Q: What does PBEsol on r²SCAN geometries give for La_i in CDO (SiCOH), CH3/Si = 2/3 (q = 0, ensemble mean over amorphous models, lowest-energy site in each) (remark: not checked against measurements; the glass is a bond-switching model)?
A: The solution energy (against bulk La) is 1.13 eV and the solution energy (against a free La atom) is -3.61 eV.

Task: estimate the PBEsol on rescaled r²SCAN geometries result for one N atom captured by the Al monovacancy in platinum dialuminide (PtAl₂) (space group Fm3̄m) (N with 4 Al neighbors, one Pt vacates its site to form the antisite Pt_Al, incl. vacancy formation, μ_N from the NH₃/H₂ couple, μ_Al from pure Al) (remark: not checked against measurements).
Answer: solution energy (without zero-point energy) 3.69 eV and solution energy (with zero-point energy from r2SCAN) 3.26 eV

Task: estimate the PBE0-D3(BJ) on r²SCAN+rVV10 geometries result for one N2 molecule in SiBCN glass (H atomic fraction 8%, model stoichiometry Si₂₈B₂₄N₅₄C₈H₁₀) (min.-energy site, 1 cell, d(center–nearest atom) = 3.06 Å in pristine glass, min. contact d(N···H) = 2.64 Å) (remark: not checked against measurements; the glass is a bond-switching model; for the intact gas, which may also react with the glass).
Answer: solution energy (from the free gas, negative if bound) -0.37 eV

Q: What does rev-vdW-DF2 on r²SCAN+rVV10 geometries give for one Ne atom in hydrogenated amorphous silicon carbonitride (SiCN:H) with 21% H (modelled as Si46N32C26H28) (at one cell's lowest site, centred 2.34 Å from the nearest atom of the undisturbed glass, closest contact Ne to H 2.35 Å) (remark: not checked against measurements; the glass is a bond-switching model; bonds of the glass change; counted from a lower form of the glass)?
A: The solution energy (from the free gas, negative if bound) is -0.12 eV.

Task: estimate the PBE0-D3(BJ) on r²SCAN+rVV10 geometries result for one CO molecule in amorphous SiO₂ (densified) (min.-energy site, 1 cell, d(center–nearest atom) = 2.42 Å in pristine glass, min. contact d(C···O) = 2.60 Å) (remark: not checked against measurements; the glass is a bond-switching model).
Answer: solution energy (from the free gas, negative if bound) 0.28 eV

Q: What does r²SCAN+rVV10 on rescaled r²SCAN geometries give for one H atom captured by the C monovacancy in niobium carbide (NbC) (space group Fm3̄m) (H coordinated by 6 Nb, vacancy formation energy included, H referenced to H₂ gas and removed C to elemental C) (remark: not checked against measurements; the defect's cell may have distorted, which slightly raises its energy)?
A: The solution energy (without zero-point energy) is 0.14 eV and the solution energy (with zero-point energy from r2SCAN) is 0.12 eV.

Q: What does r2SCAN give for Bi_i in CDO (SiCOH), CH3/Si = 2/3 (q = +2, EF = Eg/2 above the VBM, average of the lowest-energy sites of all cells) (remark: not checked against measurements; the glass is a bond-switching model)?
A: The solution energy (against bulk Bi) is 5.15 eV and the solution energy (against a free Bi atom) is 2.87 eV.

Q: What does r²SCAN on r²SCAN+rVV10 geometries give for one HF molecule in amorphous silicon oxyfluoride (SiOF) whose F atomic fraction is 7% (represented by Si₃₆F₈O₆₈) (min.-energy site, 1 cell, d(center–nearest atom) = 2.65 Å in pristine glass, min. contact d(H···O) = 1.71 Å) (remark: not checked against measurements; the glass is a bond-switching model)?
A: The solution energy (from the free gas, negative if bound) is -0.37 eV.

Q: What does PBEsol on r²SCAN geometries give for Li on Al's site in RuAl (space group Pm-3m) (remark: not checked against measurements)?
A: The solution energy (against bulk Li and bulk Al) is 2.56 eV.

Q: What does PBE0-D3(BJ) on r²SCAN+rVV10 geometries give for one Ne atom in SiOCN glass (H atomic fraction 11%, model stoichiometry Si₄₀O₄₀N₁₈C₁₀H₁₄) (min.-energy site, 1 cell, d(center–nearest atom) = 2.68 Å in pristine glass, min. contact d(Ne···H) = 2.70 Å) (remark: not checked against measurements; the glass is a bond-switching model)?
A: The solution energy (from the free gas, negative if bound) is -0.09 eV.

Q: What does r2SCAN give for an added Ni atom in a-Al₂O₃ (q = +1, EF = Eg/2 above the VBM, average of the lowest-energy sites of all cells) (remark: not checked against measurements; a learned potential made the glass; the glass settled further in some cells)?
A: The solution energy (against bulk Ni) is 1.52 eV and the solution energy (against a free Ni atom) is -3.07 eV.

Q: What does PBEsol on r²SCAN geometries give for an added Rh atom in a-MoN (geometry-optimized from the largest cavities, site average) (remark: not checked against measurements; a learned potential made the glass; the glass settled further at some sites)?
A: The solution energy (against bulk Rh) is 0.61 eV.

Task: estimate the PBEsol on r²SCAN geometries result for an added Rh atom in a-Ti₄₂C₁₇N₄₁ (geometry-optimized from the largest cavities, site average) (remark: not checked against measurements; a learned potential made the glass).
Answer: solution energy (against bulk Rh) -0.01 eV

Task: estimate the RPBE on rescaled r²SCAN geometries result for one H atom captured by the C monovacancy in AlTa₂C (space group P6₃/mmc) (H coordinated by 6 Ta, vacancy formation energy included, H referenced to H₂ gas and removed C to elemental C) (remark: not checked against measurements).
Answer: solution energy (without zero-point energy) 1.70 eV and solution energy (with zero-point energy from r2SCAN) 1.70 eV

Q: What does rev-vdW-DF2 on r²SCAN+rVV10 geometries give for one N2 molecule in amorphous Si3N4 (at one cell's lowest site, centred 2.16 Å from the nearest atom of the undisturbed glass, closest contact N to N 2.33 Å) (remark: not checked against measurements; a learned potential made the glass; for the intact gas, which may also react with the glass)?
A: The solution energy (from the free gas, negative if bound) is 2.41 eV.

Task: estimate the DD-PBE0 on r²SCAN geometries result for an added Cu atom in a-ZnSnO₃ (q = +1, EF = Eg/2 above the VBM, average of the lowest-energy sites of all cells) (remark: not checked against measurements; a learned potential made the glass).
Answer: solution energy (against a free Cu atom) -3.62 eV